According to PBEsol+D3, Al2MgO4 spinel (-0.5% biaxial strain parallel to (001)) has an energy relative to the unstrained cell of 0.308 meV/atom and a mean in-plane stress, positive in tension of -1.082 GPa.
According to PET-OMAD-S (machine-learned potential), a freestanding sheet of S4TaW (strained +3% along both in-plane axes) has an energy relative to the unstrained cell of 24.58 meV/atom and a mean in-plane stress, positive in tension of 4.172 N/m.
According to PBE, double perovskite O6Pb2SbSc (-0.5% biaxial strain parallel to (111)) (remark: doubtful: the cells may differ in a second way, such as a distortion that only some of them made, so their differences needn't come from the stated change) has an energy relative to the unstrained cell of -0.587 meV/atom and a mean in-plane stress, positive in tension of -1.115 GPa.
According to PBE, rhombohedral BaTiO3 (R3m) (+0.8% uniaxial strain along [0001]) has an energy relative to the unstrained cell of 0.434 meV/atom and a uniaxial stress, positive in tension of 1.458 GPa.
At the MACE-MPA-0 (machine-learned potential) level, HfSnSi2O8 (I-4m2) (+1% biaxial strain in the (110) plane) shows an energy relative to the unstrained cell of 2.114 meV/atom and a mean in-plane stress, positive in tension of 3.064 GPa.
At the PET-MAD-S 1.6 (machine-learned potential) level, AuCoZr4 (#97) (under +3.6% shear between [100] and [001]) shows an energy relative to the unstrained cell of 2.953 meV/atom and a shear stress of 1.345 GPa.
According to r²SCAN, OsPTi (#189) (-1% biaxial strain parallel to (10-10)) has an energy relative to the unstrained cell of 4.094 meV/atom and a mean in-plane stress, positive in tension of -4.662 GPa.
At the PBE level, OS3Zn4 (#156) (-1% biaxial strain parallel to (0001)) (remark: doubtful: it includes the strain energy of another functional's geometry) shows an energy relative to the unstrained cell of 7.291 meV/atom.